Calculated properties

Compound; Space group; Case; Functional; Remark; Result; expt.
BaMg15Cd8Te8Se16(-111) surface; P1; -; r2SCAN; -; surface energy γ 0.4 J m-2; -
ordered AgIn0.5Ga0.5S2; I-42m; -; r2SCAN; -; formation energy per atom -0.6 eV atom⁻¹; -
Sr2Pd2Sb; C2/c; -; r2SCAN; -; "shear modulus G 25 GPa; modulus of elasticity in tension 67 GPa"; -
AgVAs2Se6; P1; -; r2SCAN+rVV10; -; exfoliation energy 17.3 meV Å⁻²; -
LiMg6GaO8; P4/mmm; -; r2SCAN; -; bulk modulus 163 GPa; -
ScHf2Sn; Cmcm; -; r2SCAN+rVV10; -; "crystal elongation from the Wulff construction 1.01; flatness of the Wulff polyhedron 1.68; Wulff area fraction of the main facet family 42.7 %; area-weighted mean surface energy from the Wulff construction 1.49 J m-2; energy of formation of a 5 nm nanocrystal -0.161 eV atom⁻¹; sphericity Ψ of the equilibrium particle shape 0.87"; -
CdSb-type ZnAs(001) surface; -; -; r2SCAN+rVV10; -; surface energy γ 0.7 J m-2; -
Ba2MgTe3; Pnma; -; r2SCAN+rVV10; -; "theoretical density 5.08 g/cc; ΔE vs. competing phases -7 meV per atom; cohesive energy E_c 4.06 eV atom⁻¹"; -
ordered Cd0.75Zn0.25Te; I-42m; Sn-for-Te substitution; r2SCAN+rVV10, against HSE06's band edges; -; "E_C − E_D 1.05 eV; energy of the defect's acceptor level (E_VBM = 0) 0.80 eV; depth of the defect's deepest level from the nearer band edge 0.80 eV"; -
Cs2(SH)I(001) surface; P2_1/m; -; r2SCAN+rVV10; about 0.5 eV less on a face of like energy; "E_vac − E_CBM (semilocal DFT) 1.38 eV; E_vac − E_VBM (semilocal DFT) 5.23 eV"; -
ScGe3; Cmcm; -; PBEsol; -; "theoretical density 6.08 g/cc; ΔE vs. competing phases 13 meV per atom; total DOS at the Fermi energy 0.34 per eV per atom"; -
CdPdAs4O12(10-12) surface; P-31m; -; r2SCAN; -; surface energy γ 0.9 J m-2; -
Ce2Pt3ZnSi4; P-4m2; -; r2SCAN; -; magnetic moment per atom 0.0 Bohr magnetons per atom; -
InSb2Se(110) surface; P4/mmm; -; r2SCAN+rVV10; -; surface energy γ 0.4 J m-2; -
ZrPt(111) surface; Cmcm; -; r2SCAN; -; surface energy γ 1.6 J m-2; -
spinel ZnGa2O4; -; -; r2SCAN+rVV10; -; "theoretical density 6.23 g/cc; ΔE vs. competing phases -61 meV per atom; cohesive energy E_c 4.81 eV atom⁻¹"; density = 6.17 g/cm³ (spinel, single crystal)
ordered AgMg2Ga0.875Al0.125Te4(100) surface; I-42m; -; r2SCAN; -; surface energy γ 0.9 J m-2; -
AgIn3P2Te2(001) surface; P-4m2; -; r2SCAN+rVV10; -; surface energy γ 0.3 J m-2; -
Ba6Ga2O(10-4) surface; P2_1/c; -; r2SCAN; -; r2SCAN molecular adsorption energy of NH3 -0.61 eV; -
LiBiSi2O6; C2/c; -; r2SCAN; -; volume per atom 12 Å³/atom; -
ordered Sr0.5Ca0.5Ga2O4; P2_1/c; -; HSE06; -; magnetic moment per atom 0.0 Bohr magnetons per atom; -
monoclinic InGaO3; -; -; DD-RSH-CAM with spin-orbit coupling; -; offset of the lowest direct gap above the band gap calculated with DD-RSH-CAM 0.12 eV; -
Cd2In2O5; R3m; -; HSE06 with spin-orbit coupling where it matters, over all directions; -; average electron effective mass 0.21 m0; -
NdIr3B2; P6/mmm; -; r2SCAN; 4f moments left out; magnetic moment per atom 0.0 Bohr magnetons per atom; -
Cd8Zn3PdTe12; P1; -; r2SCAN+rVV10; -; bulk modulus 45 GPa; -
In24HfAs7Se24; P1; -; HSE06; -; calculated VBM–CBM gap 0.4 eV; -
HfZr2C3; P-3m1; -; r2SCAN; -; bulk modulus 235 GPa; -
Ca5Si3(112) surface; I4/mcm; -; r2SCAN; -; surface energy γ 0.8 J m-2; -
TbRhSn; P-62m; (30-32) surface; r2SCAN; -; work function 3.9 eV; -
Hf4C2O(100) surface; C2/m; -; r2SCAN; -; surface energy γ 1.8 J m-2; -
Bi3O3S; R-3; -; HSE06 with spin-orbit coupling; -; HSE06 energy gap without minus with spin-orbit interaction 0.00 eV; -
GdMn3V4O12; Im-3; -; r2SCAN+U; -; "theoretical density 5.78 g/cc; ΔE vs. competing phases 40 meV per atom"; -